Simulation summary

Calculations on the ZnSnP2(110)/InGaP2(112) [zincblende (110)] heterointerface, fit 3 with r2SCAN+rVV10 (remark: not checked against measurements) yield a valence band lineup (film measured from the substrate) of 0.06 eV and a conduction band lineup (film measured from the substrate) of -0.03 eV.
Calculations on AuGa2 on CdZnTe2(001) with r2SCAN with HSE06 band edges (remark: this method failed a lab check: a barrier's change between two contacts on one III–V crystal; this method failed a lab check: a barrier's change between two nitrides or other such compounds on Si or Ge) yield a Schottky barrier to the conduction band of 0.57 eV and a Schottky barrier to the valence band of 0.91 eV.
Calculations on the AlxGa1−xN (x = 0.5)/In0.1875Al0.75Ga0.0625N interface grown on GaN(0001) with HSE06+SOC yield a conduction band lineup (second layer measured from the first layer) of -0.230 eV, a calculated band gap of the first layer of 4.121 eV and a calculated band gap of the second layer of 3.937 eV.
With r2SCAN+rVV10, we obtain for MgSe(100) covered by Fe3O4(100) a shortest film–substrate distance of 2.22 Å and an interface dipole barrier of -0.11 eV.
Calculations on SrMg2As2(0001) covered by ZnGeP2(110) with r2SCAN+rVV10 yield a work of separation of 0.81 J/m^2, a shortest film–substrate distance of 2.45 Å and an interface dipole barrier of 1.33 eV.
Measurements on the interface of Ge with CuInSe2 find a conduction band offset of 0.25 eV (in size, amorphous Ge on fractured CuInSe2, staggered gaps, photoemission). With r2SCAN+rVV10 with HSE06 band edges, we obtain for the Ge(110)/CuInSe2(110) heterointerface (remark: this method missed its lab check) a conduction band lineup (film measured from the substrate) of 0.67 eV.
With r2SCAN, we obtain for Ni3Nb on an amorphous ZrO2 substrate (remark: a learned potential made the glass) a work function of the metal surface exposed by separating the interface of 4.282 eV and a rigid work of separation of 2.450 J/m^2.
With r2SCAN with HSE06 band edges, we obtain for Ni3Ge on 6H-SiC(0001) (remark: this method failed its lab check) a Schottky barrier to the conduction band of 1.03 eV and a Schottky barrier to the valence band of 1.88 eV.
Calculations on Nb(110) deposited on InGaP2(100) [zincblende (110)] with r2SCAN+rVV10 with HSE06 band edges (remark: this method failed a lab check: a barrier's change between two metals on one substrate) yield a Schottky barrier to the conduction band of 0.56 eV and a Schottky barrier to the valence band of 1.22 eV.
Calculations on amorphous InYO3 on GaN with r2SCAN with hybrid band edges (remark: a learned potential made the glass; this method failed a lab check: barrier for electrons) yield a conduction-band offset ΔE_c (insulator relative to the semiconductor) of -0.665 eV.
With r2SCAN+rVV10, we obtain for P21/m Nb2Se3(10-1) on P-1 HfZrO4(101) [baddeleyite (-101)] (remark: this method failed a lab check: work of separation) a work of separation of 0.63 J/m^2.
With HSE06, we obtain for interfacial indium impurity on silicon lattice sites, WSi2(110) on Si(001) (2D concentration of 1.12×10¹⁴ atoms per cm²) (remark: an idealized interface; the same calculation in r2SCAN failed its lab check) an n-type SBH of 0.73 eV and a φ_B,p of 0.42 eV.